Within r2SCAN, Hf$_{2}$Mn (space group #227) is found to have a compression modulus of 99 GPa.
NaInSe2 (space group R-3m) was studied in r2SCAN+rVV10, where its compression modulus equals 46 GPa.